Q: What does DFT (r2SCAN) give for AlP (F-43m) with 6.25% of the Al atoms replaced by C (1.5×10²¹ cm⁻³) (neutral dopants in a periodic supercell, undoped r2SCAN lattice parameters, without SOC) (remark: not checked against measurements)?
A: The calculated average position of the spin-minority impurity-derived gap band with respect to the valence band top is 1.80 eV, the calculated minority-spin in-gap impurity band minimum (energy above the VBM) is 1.55 eV, the calculated top of the minority-spin in-gap impurity band relative to the VBM is 1.90 eV, the electron filling of the in-gap impurity band (minority spin) is 10 %, the proportion of the impurity-induced minority-spin gap states residing on carbon is 22 % and the projection of the spin-down (minority) in-gap impurity band onto the atoms adjacent to C is 38 %.

Q: What does TASK on r²SCAN geometries give for 4H-SiC (P63mc) with a substitutional Be concentration of 3.0×10²¹/cm³ (6.25% of Si lattice sites) (neutral dopants periodically arranged on hexagonal sites (4 C neighbors, symmetry 3m), undoped lattice constants from r2SCAN, SOC omitted) (remark: not checked against measurements; another form is close in energy, and other methods may prefer it; its carriers are neither clearly free nor bound; the valence band edge is ill-defined)?
A: The calculated average position of the spin-minority impurity-derived gap band with respect to the valence band top is 0.26 eV, the calculated minority-spin in-gap impurity band minimum (energy above the VBM) is -0.37 eV, the calculated top of the minority-spin in-gap impurity band relative to the VBM is 0.70 eV, the electron filling of the in-gap impurity band (minority spin) is 6 %, the proportion of the impurity-induced minority-spin gap states residing on beryllium is 9 % and the projection of the spin-down (minority) in-gap impurity band onto the atoms adjacent to Be is 60 %.